{"compound": "Na3SnB12Cl15", "space_group": "R3", "system": "temperature: 300", "method": "Boltzmann equation in PET-MAD, on a structure that the potential relaxed and DFT didn't", "mean width of the phonons, as a share of their frequency, at 300 K by the Boltzmann equation in a learned potential [%]": 15.10}
{"compound": "rhombohedral W2BaNa2O8", "space_group": "R-3, no. 148", "system": "temperature: 300", "method": "Boltzmann equation in PET-MAD, on a structure that the potential relaxed and DFT didn't", "mean width of the phonons, as a share of their frequency, at 300 K by the Boltzmann equation in a learned potential [%]": 11.34}